| Compound | Symmetry | Functional | Result |
|---|---|---|---|
| Al4CuRh3 | No. 47 | r²SCAN | imaginary part of the dielectric constant due to interband transitions at 0.5 eV 59; imaginary part of the dielectric constant due to interband transitions at 0.75 eV 36; imaginary part of the dielectric constant due to interband transitions at 1 eV 30; imaginary part of the dielectric constant due to interband transitions at 1.25 eV 25; imaginary part of the dielectric constant due to interband transitions at 1.5 eV 20; imaginary part of the dielectric constant due to interband transitions at 2 eV 14 |
| Mg2Pt2Al | C2/c | r²SCAN | imaginary part of the dielectric constant due to interband transitions at 0.5 eV 78; imaginary part of the dielectric constant due to interband transitions at 0.75 eV 71; imaginary part of the dielectric constant due to interband transitions at 1 eV 47; imaginary part of the dielectric constant due to interband transitions at 1.25 eV 28; imaginary part of the dielectric constant due to interband transitions at 1.5 eV 19; imaginary part of the dielectric constant due to interband transitions at 2 eV 15 |
| GaIn2Ir2 | No. 71 | r²SCAN | imaginary part of the dielectric constant due to interband transitions at 0.5 eV 94; imaginary part of the dielectric constant due to interband transitions at 0.75 eV 63; imaginary part of the dielectric constant due to interband transitions at 1 eV 26; imaginary part of the dielectric constant due to interband transitions at 1.25 eV 18; imaginary part of the dielectric constant due to interband transitions at 1.5 eV 14; imaginary part of the dielectric constant due to interband transitions at 2 eV 8.2 |
| PtPd2BaAs2 | No. 139 | r²SCAN | imaginary part of the dielectric constant due to interband transitions at 0.5 eV 22; imaginary part of the dielectric constant due to interband transitions at 0.75 eV 20; imaginary part of the dielectric constant due to interband transitions at 1 eV 10; imaginary part of the dielectric constant due to interband transitions at 1.25 eV 5.5; imaginary part of the dielectric constant due to interband transitions at 1.5 eV 5.0; imaginary part of the dielectric constant due to interband transitions at 2 eV 6.2 |
| Cu2YGeSi | No. 107 | r²SCAN | imaginary part of the dielectric constant due to interband transitions at 0.5 eV 23; imaginary part of the dielectric constant due to interband transitions at 0.75 eV 22; imaginary part of the dielectric constant due to interband transitions at 1 eV 22; imaginary part of the dielectric constant due to interband transitions at 1.25 eV 23; imaginary part of the dielectric constant due to interband transitions at 1.5 eV 24; imaginary part of the dielectric constant due to interband transitions at 2 eV 17 |
| FeMn2 | No. 63 | r²SCAN | imaginary part of the dielectric constant due to interband transitions at 0.5 eV 64; imaginary part of the dielectric constant due to interband transitions at 0.75 eV 49; imaginary part of the dielectric constant due to interband transitions at 1 eV 42; imaginary part of the dielectric constant due to interband transitions at 1.25 eV 32; imaginary part of the dielectric constant due to interband transitions at 1.5 eV 27; imaginary part of the dielectric constant due to interband transitions at 2 eV 20 |
| CuLa3O | No. 62 | r²SCAN | imaginary part of the dielectric constant due to interband transitions at 0.5 eV 63; imaginary part of the dielectric constant due to interband transitions at 0.75 eV 49; imaginary part of the dielectric constant due to interband transitions at 1 eV 39; imaginary part of the dielectric constant due to interband transitions at 1.25 eV 34; imaginary part of the dielectric constant due to interband transitions at 1.5 eV 29; imaginary part of the dielectric constant due to interband transitions at 2 eV 16 |
| Au2Ag6Sb | No. 71 | r²SCAN | imaginary part of the dielectric constant due to interband transitions at 0.5 eV 81; imaginary part of the dielectric constant due to interband transitions at 0.75 eV 61; imaginary part of the dielectric constant due to interband transitions at 1 eV 48; imaginary part of the dielectric constant due to interband transitions at 1.25 eV 38; imaginary part of the dielectric constant due to interband transitions at 1.5 eV 32; imaginary part of the dielectric constant due to interband transitions at 2 eV 13 |
| Zn3NiLa4 | No. 123 | r²SCAN | imaginary part of the dielectric constant due to interband transitions at 0.5 eV 60; imaginary part of the dielectric constant due to interband transitions at 0.75 eV 56; imaginary part of the dielectric constant due to interband transitions at 1 eV 31; imaginary part of the dielectric constant due to interband transitions at 1.25 eV 22; imaginary part of the dielectric constant due to interband transitions at 1.5 eV 23; imaginary part of the dielectric constant due to interband transitions at 2 eV 20 |
| Bi2Pt2Ca | No. 11 | r2SCAN+rVV10 | imaginary part of the dielectric constant due to interband transitions at 3 eV 13; imaginary part of the dielectric constant due to interband transitions at 5 eV 7.1 |
| PdZrHf | No. 107 | r²SCAN | imaginary part of the dielectric constant due to interband transitions at 0.5 eV 29; imaginary part of the dielectric constant due to interband transitions at 0.75 eV 35; imaginary part of the dielectric constant due to interband transitions at 1 eV 36; imaginary part of the dielectric constant due to interband transitions at 1.25 eV 28; imaginary part of the dielectric constant due to interband transitions at 1.5 eV 26; imaginary part of the dielectric constant due to interband transitions at 2 eV 31 |
| In3CuSr2 | No. 69 | r²SCAN | imaginary part of the dielectric constant due to interband transitions at 0.5 eV 47; imaginary part of the dielectric constant due to interband transitions at 0.75 eV 31; imaginary part of the dielectric constant due to interband transitions at 1 eV 26; imaginary part of the dielectric constant due to interband transitions at 1.25 eV 21; imaginary part of the dielectric constant due to interband transitions at 1.5 eV 17; imaginary part of the dielectric constant due to interband transitions at 2 eV 13 |
| GaIr2SrGe | No. 129 | r²SCAN | imaginary part of the dielectric constant due to interband transitions at 3 eV 12; imaginary part of the dielectric constant due to interband transitions at 5 eV 5.3 |
| CuMg | No. 221 | r²SCAN | imaginary part of the dielectric constant due to interband transitions at 3 eV 4.3; imaginary part of the dielectric constant due to interband transitions at 5 eV 3.2 |
| Ag7Te2S2 | No. 12 | r²SCAN | imaginary part of the dielectric constant due to interband transitions at 3 eV 9.5; imaginary part of the dielectric constant due to interband transitions at 5 eV 7.3 |
| Zn6YCa2 | No. 191 | r²SCAN | imaginary part of the dielectric constant due to interband transitions at 3 eV 3.7; imaginary part of the dielectric constant due to interband transitions at 5 eV 6.7 |